Compound, System, Theory, Remark, "ΔE_seg(Be) relative to the middle of the film, < 0 if favorable [eV per Be]"
polar o-phase (Pca21) Hf0.5Zr0.5O2 (100) film with 6 layers of metal ions and vacuum on both sides, "polar axis c, Hf and Zr in alternate planes, 1×2 cell, bare, doped with 1 Be for Hf and 1 O vacancy per 51 Å² cell, dopants in the outermost cation layer at the face with the lower vacuum level before doping", LDA on r²SCAN+rVV10 geometries, the same calculation in r2SCAN+rVV10 missed its lab check; the doped film is only metastable with the dopants in the middle; includes a rearrangement of a face with the dopants in the middle, -2.921
a free-standing (0001) film of 7 cation layers cut from wurtzite (P63mc) ZnO, "2×2 cell, with 2 × (OH⁻ added on the positive face and H⁺ added on the negative face), doped with 1 Be for Zn per 36 Å² cell, dopants in the outermost cation layer at the polarization's negative face", LDA on r²SCAN+rVV10 geometries, the same calculation in r2SCAN+rVV10 missed its lab check, -0.299